Computed values

r²SCAN predicts that an In atom (bonded to 5 O; 3.14 Å from the defect) at interstitial H (charge -1; as a hydroxyl; nearest metals Zn at 2.6 Å, In at 2.8 Å, In at 2.9 Å, In at 3.1 Å and In at 3.1 Å) in amorphous InGaZnO_x (In/Ga/Zn molar ratio 5/1/3) (remark: not checked against measurements; a learned potential made the glass; metals trap two of the electrons, and in HSE06 such forms are almost never as stable as charge +1; includes a lasting rearrangement of the glass; without the cell's charged background, about 0.2 eV higher per unit of positive charge; with the core hole its sign may differ) has an In 1s BE shift (initial state only) vs. mean In BE of the defect-free film of -0.21 eV and an initial-state In 1s core-level shift (CLS) from the same atom's binding energy in the pristine structure of -0.09 eV.
r²SCAN gives an In atom (bonded to 6 O; 3.41 Å from the defect) at interstitial H (charge +1; as a hydroxyl; nearest metals Ga at 2.3 Å, Ga at 2.5 Å, Ga at 2.5 Å, In at 2.6 Å and Zn at 3.0 Å) in amorphous InGaZnO_x (In/Ga/Zn molar ratio 2/2/1) (remark: not checked against measurements; a learned potential made the glass; without the cell's charged background, about 0.2 eV higher per unit of positive charge; with the core hole its sign may differ) an In 1s BE shift (initial state only) vs. mean In BE of the defect-free film of -0.34 eV and an initial-state In 1s core-level shift (CLS) from the same atom's binding energy in the pristine structure of 0.10 eV.
r²SCAN predicts that an In atom (bonded to 5 O and 1 H; to 6 O without the defect; 2.15 Å from the defect) at an O vacancy holding two H (charge +2; as one H on metal and a hydroxyl; the missing O was bonded to 3 In and 1 Zn; nearest metals Zn at 1.9 Å, In at 2.2 Å, In at 2.2 Å, In at 2.7 Å and Zn at 3.3 Å) in amorphous InZnO_x (In/Zn = 1/1) (remark: not checked against measurements; a learned potential made the glass; the structure isn't a minimum in HSE06; without the cell's charged background, about 0.2 eV higher per unit of positive charge; with the core hole its sign may differ) has an In 1s BE shift (initial state only) vs. mean In BE of the defect-free film of 0.41 eV and an initial-state In 1s core-level shift (CLS) from the same atom's binding energy in the pristine structure of 0.37 eV.
r²SCAN gives an In atom (bonded to 7 O; 3.92 Å from the defect) at interstitial H (charge +1; as a hydroxyl; nearest metals Zn at 2.3 Å, In at 2.3 Å, Zn at 2.4 Å, Ga at 2.7 Å and Zn at 3.0 Å) in amorphous InGaZnO_x (In/Ga/Zn molar ratio 2/1/3) (remark: not checked against measurements; a learned potential made the glass; without the cell's charged background, about 0.2 eV higher per unit of positive charge; with the core hole its sign may differ) an In 1s BE shift (initial state only) vs. mean In BE of the defect-free film of -0.09 eV and an initial-state In 1s core-level shift (CLS) from the same atom's binding energy in the pristine structure of 0.16 eV.
r²SCAN predicts that an In atom (bonded to 4 O and 1 H; to 4 O without the defect; 2.28 Å from the defect) at interstitial H (charge -1; as H on metal; nearest metals Ga at 1.6 Å, In at 2.3 Å, Zn at 2.7 Å, Ga at 3.0 Å and Ga at 3.0 Å) in amorphous InGaZnO4 of low density (4.75 g/cm³) (remark: not checked against measurements; a learned potential made the glass; usually not the lowest form at this charge; includes a lasting rearrangement of the glass; without the cell's charged background, about 0.2 eV higher per unit of positive charge; with the core hole its sign may differ) has an In 1s BE shift (initial state only) vs. mean In BE of the defect-free film of -0.03 eV and an initial-state In 1s core-level shift (CLS) from the same atom's binding energy in the pristine structure of -0.47 eV.
r²SCAN predicts that an In atom (bonded to 6 O; 3.92 Å from the defect) at interstitial H (charge -1; as H on metal; nearest metals In at 1.9 Å, In at 2.3 Å, Zn at 2.6 Å, Zn at 2.9 Å and In at 3.2 Å) in amorphous InZnO_x (In/Zn = 5/1) (remark: not checked against measurements; a learned potential made the glass; usually not the lowest form at this charge; without the cell's charged background, about 0.2 eV higher per unit of positive charge; with the core hole its sign may differ) has an In 1s BE shift (initial state only) vs. mean In BE of the defect-free film of 0.29 eV and an initial-state In 1s core-level shift (CLS) from the same atom's binding energy in the pristine structure of -0.09 eV.
r²SCAN predicts that an In atom (bonded to 5 O; 3.21 Å from the defect) at interstitial H (charge -1; as H on metal; nearest metals Zn at 1.5 Å, Ga at 2.1 Å, In at 2.6 Å, In at 3.2 Å and Ga at 3.5 Å) in amorphous In-Ga-Zn oxide (In:Ga:Zn = 2:1:1) (remark: not checked against measurements; a learned potential made the glass; usually not the lowest form at this charge; without the cell's charged background, about 0.2 eV higher per unit of positive charge; with the core hole its sign may differ) has an In 1s BE shift (initial state only) vs. mean In BE of the defect-free film of 0.02 eV and an initial-state In 1s core-level shift (CLS) from the same atom's binding energy in the pristine structure of -0.12 eV.
r²SCAN gives an In atom (bonded to 5 O; 1.92 Å from the defect) at an O vacancy (charge 0; the missing O was bonded to 2 In and 1 Ga; nearest metals Ga at 1.6 Å, In at 1.8 Å, In at 1.9 Å, In at 3.1 Å and Ga at 3.3 Å) in amorphous InGaZnO_x (In/Ga/Zn molar ratio 4/2/3) (remark: not checked against measurements; a learned potential made the glass; with the core hole its sign may differ) an In 1s BE shift (initial state only) vs. mean In BE of the defect-free film of 0.55 eV and an initial-state In 1s core-level shift (CLS) from the same atom's binding energy in the pristine structure of 0.33 eV.
r²SCAN predicts that an In atom (bonded to 5 O; 3.60 Å from the defect) at interstitial H (charge +1; as a hydroxyl; nearest metals In at 2.6 Å, In at 2.8 Å, In at 2.9 Å, In at 3.2 Å and In at 3.3 Å) in glassy In₂O₃ (remark: not checked against measurements; a learned potential made the glass; without the cell's charged background, about 0.2 eV higher per unit of positive charge; with the core hole its sign may differ) has an In 1s BE shift (initial state only) vs. mean In BE of the defect-free film of 0.28 eV and an initial-state In 1s core-level shift (CLS) from the same atom's binding energy in the pristine structure of 0.01 eV.
r²SCAN gives an In atom (bonded to 5 O; to 6 O without the defect; 2.43 Å from the defect) at an O vacancy (charge 0; the missing O was bonded to 2 In and 1 Ga; nearest metals Ga at 1.6 Å, In at 1.9 Å, In at 2.4 Å, Ga at 3.0 Å and Ga at 3.4 Å) in amorphous InGaO_x (In/Ga = 1/2) (remark: not checked against measurements; a learned potential made the glass; with the core hole its sign may differ) an In 1s BE shift (initial state only) vs. mean In BE of the defect-free film of 0.48 eV and an initial-state In 1s core-level shift (CLS) from the same atom's binding energy in the pristine structure of 0.19 eV.
r²SCAN predicts that an In atom (neighbours O at 2.04, 2.07, 2.10 and 2.31 Å; H at 1.89 Å; nearest metal In at 3.19 Å; 1.89 Å from the defect) at an O vacancy holding two H (charge 0; as two H on metals; the missing O was bonded to 2 In, 1 Ga and 1 Zn; nearest metals Ga at 2.2 Å, Zn at 2.2 Å, In at 2.2 Å, In at 2.3 Å and In at 3.6 Å) in amorphous In-Ga-Zn oxide (In:Ga:Zn = 10:1:1) (remark: not checked against measurements; a learned potential made the glass; with the core hole its sign may differ) has an In 1s BE shift (initial state only) vs. mean In BE of the defect-free film of -0.04 eV and an initial-state In 1s core-level shift (CLS) from the same atom's binding energy in the pristine structure of 0.14 eV.
r²SCAN gives an In atom (bonded to 6 O; 3.82 Å from the defect) at an O vacancy holding two H (charge 0; as two H on metals; the missing O was bonded to 2 In and 2 Zn; nearest metals In at 2.1 Å, Zn at 2.2 Å, Zn at 2.3 Å, In at 2.3 Å and Zn at 3.3 Å) in amorphous In-Zn oxide (In:Zn = 2:1) (remark: not checked against measurements; a learned potential made the glass; with the core hole its sign may differ) an In 1s BE shift (initial state only) vs. mean In BE of the defect-free film of 0.03 eV and an initial-state In 1s core-level shift (CLS) from the same atom's binding energy in the pristine structure of -0.06 eV.
r²SCAN gives an In atom (bonded to 5 O; 3.34 Å from the defect) at an O vacancy holding two H (charge +2; as one H on metal and a hydroxyl; the missing O was bonded to 3 In; nearest metals In at 2.0 Å, In at 2.3 Å, In at 2.6 Å, In at 2.9 Å and In at 3.3 Å) in amorphous InGaZnO_x (In/Ga/Zn molar ratio 5/1/6) (remark: not checked against measurements; a learned potential made the glass; without the cell's charged background, about 0.2 eV higher per unit of positive charge; with the core hole its sign may differ) an In 1s BE shift (initial state only) vs. mean In BE of the defect-free film of 0.12 eV and an initial-state In 1s core-level shift (CLS) from the same atom's binding energy in the pristine structure of 0.02 eV.
r²SCAN predicts that an In atom (bonded to 5 O; 3.20 Å from the defect) at an O vacancy holding two H (charge +2; as one H on metal and a hydroxyl; the missing O was bonded to 1 In, 1 Ga and 2 Zn; nearest metals Zn at 1.8 Å, Zn at 2.0 Å, Ga at 2.2 Å, In at 2.9 Å and Zn at 3.3 Å) in amorphous In-Ga-Zn oxide (In:Ga:Zn = 2:1:2) (remark: not checked against measurements; a learned potential made the glass; without the cell's charged background, about 0.2 eV higher per unit of positive charge; with the core hole its sign may differ) has an In 1s BE shift (initial state only) vs. mean In BE of the defect-free film of 0.02 eV and an initial-state In 1s core-level shift (CLS) from the same atom's binding energy in the pristine structure of 0.04 eV.
r²SCAN gives an In atom (bonded to 4 O; to 5 O without the defect; 2.50 Å from the defect) at an O vacancy holding one H (charge +1; as H on metal; the missing O was bonded to 1 In, 1 Ga and 2 Zn; nearest metals Ga at 1.9 Å, Zn at 2.0 Å, In at 2.5 Å, Zn at 2.6 Å and Zn at 3.3 Å) in amorphous InGaZnO_x (In/Ga/Zn molar ratio 1/1/4) (remark: not checked against measurements; a learned potential made the glass; without the cell's charged background, about 0.2 eV higher per unit of positive charge; with the core hole its sign may differ) an In 1s BE shift (initial state only) vs. mean In BE of the defect-free film of 0.09 eV and an initial-state In 1s core-level shift (CLS) from the same atom's binding energy in the pristine structure of 0.37 eV.
r²SCAN gives an In atom (with a share of the trapped electrons; neighbours O at 2.10, 2.16, 2.23 and 2.34 Å; nearest metal In at 2.74 Å; 4.59 Å from the defect) at interstitial H (charge -1; as a hydroxyl; nearest metals Ga at 2.5 Å, In at 2.6 Å, In at 2.7 Å, Ga at 2.8 Å and In at 3.1 Å) in amorphous InGaZnO_x (In/Ga/Zn molar ratio 4/1/1) (remark: not checked against measurements; a learned potential made the glass; metals trap two of the electrons, and in HSE06 such forms are almost never as stable as charge +1; includes a lasting rearrangement of the glass; without the cell's charged background, about 0.2 eV higher per unit of positive charge; with the core hole its sign may differ) an In 1s BE shift (initial state only) vs. mean In BE of the defect-free film of 0.27 eV and an initial-state In 1s core-level shift (CLS) from the same atom's binding energy in the pristine structure of -0.02 eV.